Simulation summary

Q: What does DFT (LDA) give for Sb substituting for Sn (next to 4 Si) in SnGeSi (P3m1) (1 in 8)?
A: The DOS within ~0.4 eV of E<sub>F</sub> is 0.203 states/eV per atom.

Task: estimate the DFT (LDA) result for a neutral Se-on-Pd antisite in orthorhombic PdSe2 (Pbca) (24-atom cell) (remark: doubtful: the average over energy may be far from the value at the Fermi level itself, and can even change the other way).
Answer: DOS within ~0.4 eV of E<sub>F</sub> 0.560 states/eV per atom

Task: estimate the DFT-PBEsol result for a neutral vacant aluminum site (next to 6 Al, 1 Cd and 3 Cu) in Cu<sub>3</sub>CdAl<sub>8</sub> (#65) (24-atom cell).
Answer: DOS within ~0.4 eV of E<sub>F</sub> 0.315 states/eV per atom

Task: estimate the PBE+D3(BJ) result for a bismuth atom occupying a selenium lattice site (site 3 of 3) in Nb<sub>2</sub>Se<sub>3</sub>Te (#156) (8.33% Bi) (remark: doubtful: the average over energy may be far from the value at the Fermi level itself, and can even change the other way).
Answer: DOS within ~0.4 eV of E<sub>F</sub> 0.706 states/eV per atom

Q: What does r2SCAN+D3(BJ) give for HfMoS<sub>4</sub> (#8) (remark: doubtful)?
A: The DOS within ~0.4 eV of E<sub>F</sub> is 0.136 states/eV per atom.

Task: estimate the DFT (r2SCAN) result for a neutral Hf vacancy in rock-salt HfN (Fm-3m) (32-atom cell).
Answer: DOS within ~0.4 eV of E<sub>F</sub> 0.278 states/eV per atom

Task: estimate the BLYP result for a gold atom occupying a platinum lattice site in PtCuAl<sub>2</sub> (#99) (1 in 8).
Answer: DOS within ~0.4 eV of E<sub>F</sub> 0.321 states/eV per atom

Q: What does DFT (r2SCAN) give for a niobium atom occupying an aluminum lattice site in B2 AlRu (6.25% Nb)?
A: The DOS within ~0.4 eV of E<sub>F</sub> is 0.655 states/eV per atom.

Q: What does r2SCAN+SOC give for the neutral hydrogen interstitial in Pt<sub>2</sub>AgZn (#47) (under +1% of biaxial strain in the (100) plane ({100} on the underlying tetragonal axes), 32-atom cell)?
A: The DOS within ~0.4 eV of E<sub>F</sub> is 0.325 states/eV per atom.

Task: estimate the DFT (r2SCAN) result for a bismuth atom occupying a selenium lattice site (next to 3 Nb) in WNbS<sub>2</sub>Se<sub>2</sub> (#156) (25% Bi).
Answer: DOS within ~0.4 eV of E<sub>F</sub> 0.289 states/eV per atom

Task: estimate the DFT (LDA) result for a neutral vacant selenium site in Zr<sub>2</sub>SeTe<sub>3</sub> (#156) (24-atom cell).
Answer: DOS within ~0.4 eV of E<sub>F</sub> 0.446 states/eV per atom

Q: What does DFT (LDA) give for a neutral S vacancy (next to 3 V) in CrVS4 (P-6m2) (24-atom cell)?
A: The DOS within ~0.4 eV of E<sub>F</sub> is 0.279 states/eV per atom and the maximum atom-resolved spin moment is 0.003 μ_B.